1. AgAl (C2/m), neutral O interstitial defect (Oᵢ), simulation box of 24 atoms: HSEsol density of states within about 0.4 eV of the Fermi level 0.215 states/eV per atom
2. In4AlN2As3 (P1): HSE density of states within about 0.4 eV of the Fermi level 0.083 states/eV per atom
3. LaIrZn (Pnma), neutral La-on-Ir antisite, 24-atom cell: r2SCAN+SOC density of states within about 0.4 eV of the Fermi level 0.572 states/eV per atom
4. Sr₂InRh₃Sn₄ (P4̄m2), neutral Sn vacancy (VSn) (site 2 of 3), simulation box of 30 atoms: HSE density of states within about 0.4 eV of the Fermi level 0.478 states/eV per atom
5. V3Al (Pm-3n): r2SCAN+rVV10 density of states within about 0.4 eV of the Fermi level 1.214 states/eV per atom, spin polarisation near the Fermi level -12.56 %, largest spin moment on one atom 0.439 μB
6. NbAu₂ (Cmmm): r²SCAN density of states within about 0.4 eV of the Fermi level 0.336 states/eV per atom, shear modulus (Hill average) 71.04 GPa, Young's modulus (Hill average) 190.2 GPa, Poisson's ratio (Hill average) 0.339, longitudinal speed of sound in a polycrystal 4.312 km/s, transverse speed of sound in a polycrystal 2.130 km/s
7. Nb₆InS₈ (P3): r2SCAN-L (remark: doubtful) density of states within about 0.4 eV of the Fermi level 0.318 states/eV per atom
8. HfNiPdSn (F4̄3m): r²SCAN density of states within about 0.4 eV of the Fermi level 0.448 states/eV per atom, energy of mixing from HfPd2Sn and HfNi2Sn in the Fm-3m structure 38.69 meV/atom
9. MgNb₁₇C₉ (Cm): r²SCAN density of states within about 0.4 eV of the Fermi level 0.469 states/eV per atom
10. La2Pt4CuSi3 (C222), neutral La vacancy, 40-atom cell: LDA density of states within about 0.4 eV of the Fermi level 0.564 states/eV per atom
11. Ti2Mo3 (R-3m), Cr substituting for Mo (8-fold site), 1 in 21: r²SCAN density of states within about 0.4 eV of the Fermi level 0.991 states/eV per atom
12. Mg₄Zr₄PdAu₃In₄ (P4̄3m): GGA-PBEsol (remark: doubtful: the average over energy may be far from the value at the Fermi level itself, and can even change the other way) density of states within about 0.4 eV of the Fermi level 0.480 states/eV per atom
13. CaMgZn2Al (I-4m2), neutral Al vacancy, 25-atom cell: HISS density of states within about 0.4 eV of the Fermi level 0.401 states/eV per atom
14. Ba₂AuCu (Pmc2₁): optB88-vdW density of states within about 0.4 eV of the Fermi level 0.641 states/eV per atom
15. Pt3In2 (P63/mmc), Fe substituting for In (site 3 of 3), 1 in 16: HSE density of states within about 0.4 eV of the Fermi level 0.174 states/eV per atom, spin polarisation near the Fermi level -4.96 %, net spin moment of the cell 4.586 μB, largest spin moment on one atom 3.913 μB
16. TiMoSi3C5 (P3m1), V substituting for Mo, 1 in 4: HSE density of states within about 0.4 eV of the Fermi level 0.178 states/eV per atom
17. CoFe (Pm3̄m): r²SCAN density of states within about 0.4 eV of the Fermi level 0.472 states/eV per atom, spin polarisation near the Fermi level -48.46 %, largest spin moment on one atom 2.972 μB [experiment: ordered moment = 2.9 μB (for Fe)]
18. PdCrO4 (I41md), V substituting for Cr, 1 in 4: r²SCAN density of states within about 0.4 eV of the Fermi level 0.259 states/eV per atom, spin polarisation near the Fermi level 91.87 %, net spin moment of the cell 7 μB, largest spin moment on one atom 2.040 μB
19. La3AgAl3Ge2 (P31m), neutral Ge-on-Al antisite, 27-atom cell: r2SCAN+D3(BJ)-ATM+SOC density of states within about 0.4 eV of the Fermi level 0.401 states/eV per atom
20. Y₂Au₃Zn₄Al (C222), Hg-for-Au substitution (HgAu) (8-fold site), 1 in every 9 substituted: GGA-PBEsol density of states within about 0.4 eV of the Fermi level 0.453 states/eV per atom
21. TaSi₃C₄ (Amm2): HSE density of states within about 0.4 eV of the Fermi level 0.205 states/eV per atom
22. Ti3Mo2Si3 (Amm2), neutral Si vacancy (site 3 of 4), 32-atom cell: r²SCAN density of states within about 0.4 eV of the Fermi level 0.719 states/eV per atom
23. Sc3P2Bi (P63/mmc): GGA-PBEsol density of states within about 0.4 eV of the Fermi level 0.404 states/eV per atom
24. ScAu₄Zn₃ (P4/mmm), neutral antisite Sc on the Au sublattice (ScAu), simulation box of 32 atoms: WC density of states within about 0.4 eV of the Fermi level 0.396 states/eV per atom
25. Ru8GeSi7 (P4/mmm), neutral Ru vacancy (next to 8 Si), 32-atom cell: LAK density of states within about 0.4 eV of the Fermi level 0.230 states/eV per atom
26. hP16-tungsten triboride, neutral W vacancy (VW) (site 1 of 2), simulation box of 48 atoms: AM05 density of states within about 0.4 eV of the Fermi level 0.260 states/eV per atom
27. Mg7CdRh4 (C2/m), close pair: r²SCAN density of states within about 0.4 eV of the Fermi level 0.373 states/eV per atom, interaction energy of the pair (negative for attraction) -0.009 eV
28. Ag5InSn (P4/mmm), neutral Sn-on-Ag antisite (12-fold site), 28-atom cell: r²SCAN (remark: doubtful) density of states within about 0.4 eV of the Fermi level 0.319 states/eV per atom
29. Ti₅Mo₃ (Pmm2): r²SCAN density of states within about 0.4 eV of the Fermi level 1.341 states/eV per atom
30. CaPt₃Si (I4mm), neutral Si vacancy (VSi), simulation box of 25 atoms: HSE density of states within about 0.4 eV of the Fermi level 0.239 states/eV per atom
31. Ta₂RuCoNi₄ (Cmmm): r2SCAN+rVV10 density of states within about 0.4 eV of the Fermi level 0.599 states/eV per atom, energy of mixing from Ta2RuCo5 and Ta2RuNi5 in the Cmmm structure -11.12 meV/atom
32. Sr₂Pd₄Sn₃As (P4̄m2), neutral Sr self-interstitial (Srᵢ), simulation box of 30 atoms: HSE03 density of states within about 0.4 eV of the Fermi level 0.419 states/eV per atom